Simulation summary

Crystal	Symmetry	System	Theory	Remark	Result
β-trisilicon tetranitride	P63/m	manganese at the silicon position, charge 0, spin 3/2, about Cs symmetry, nucleus: Si with 4 N at 1.73 to 1.75 Å, 3.1 Å from the atom with the most spin, mean of 2 alike	PBEsol on HSE06 geometries	the isotropic part lacks core polarization	isotropic ²⁹Si hyperfine coupling a -9.96 MHz; axial ²⁹Si hyperfine coupling b (A∥ = a + 2b) -0.96 MHz
vacancy-compensated Sr-doped Pca2₁ ZrO2, Sr on 3.12% of cation sites and vacancies on 1.56% of O sites	-	(111) thin film, in-plane biaxial strain +3%, one Zr31SrO63 quasirandom supercell, homogeneous ferroelectric switching along the polar/spacer layer-exchange path	r2SCAN+rVV10	not checked against measurements	switching barrier 17.1 meV per formula unit; energy of the reversed state relative to the start, with the dopants left in place 8.8 meV per formula unit; spontaneous polarization (half the charge switched along c) 38.9 μC/cm²; spontaneous polarization (normal to the film) 21.8 μC/cm²